Simulation summary

Formula & System & Method & Remark & Momentum-transfer cross section (at 100 eV) [Å²] & Momentum-transfer cross section (at 300 eV) [Å²] & Momentum-transfer cross section (at 1000 eV) [Å²] & Momentum-transfer cross section (at 3000 eV) [Å²] \\
\hline
isolated neutral As–Se diatomic system & energy: CM frame, scattering: classical, potential: repulsive part, state: lowest found & scalar-relativistic LDA & not checked against measurements & 4.00 & 2.48 & 1.38 & 0.721 \\
an isolated pair of neutral S and Nb atoms & lowest electronic state found, classical scattering by the repulsive part of the potential, by centre-of-mass energy & scalar-relativistic r²SCAN & not checked against measurements & 3.89 & 2.37 & 1.17 & 0.562 \\
isolated neutral V–Fe diatomic system & energy: CM frame, scattering: classical, potential: repulsive part, state: lowest found & scalar-relativistic ωB97M-V & not checked against measurements & 2.79 & 1.77 & 0.990 & 0.509 \\
an isolated pair of neutral Cr and Pb atoms & lowest electronic state found, classical scattering by the repulsive part of the potential, by centre-of-mass energy & scalar-relativistic LDA & not checked against measurements & 4.85 & 3.00 & 1.64 & 0.892 \\
an isolated pair of neutral Cd and Sb atoms & lowest electronic state found, classical scattering by the repulsive part of the potential, by centre-of-mass energy & scalar-relativistic r²SCAN & not checked against measurements & 5.44 & 3.58 & 2.02 & 1.10 \\
isolated neutral Al–Pd diatomic system & energy: CM frame, scattering: classical, potential: repulsive part, state: lowest found & scalar-relativistic ωB97M-V & not checked against measurements & 3.60 & 2.21 & 1.10 & 0.529 \\
isolated neutral Rb–I diatomic system & energy: CM frame, scattering: classical, potential: repulsive part, state: lowest found & scalar-relativistic Hartree-Fock & not checked against measurements & 6.03 & 3.55 & 1.89 & 0.986 \\
an isolated pair of neutral Li and Ba atoms & lowest electronic state found, classical scattering by the repulsive part of the potential, by centre-of-mass energy & scalar-relativistic r²SCAN & not checked against measurements & 2.52 & 1.27 & 0.530 & 0.209 \\
isolated neutral Al–Rh diatomic system & energy: CM frame, scattering: classical, potential: repulsive part, state: lowest found & scalar-relativistic ωB97M-V & not checked against measurements & 3.56 & 2.18 & 1.09 & 0.521 \\
isolated neutral He–Br diatomic system & energy: CM frame, scattering: classical, potential: repulsive part, state: lowest found & scalar-relativistic PBE0 & not checked against measurements & 1.45 & 0.713 & 0.263 & 0.0938 \\
isolated neutral Cr–Tl diatomic system & energy: CM frame, scattering: classical, potential: repulsive part, state: lowest found & scalar-relativistic PBE0 & not checked against measurements & 4.83 & 2.95 & 1.62 & 0.886 \\
an isolated pair of neutral Ru and Sb atoms & lowest electronic state found, classical scattering by the repulsive part of the potential, by centre-of-mass energy & scalar-relativistic LDA & not checked against measurements & 5.25 & 3.42 & 1.91 & 1.05 \\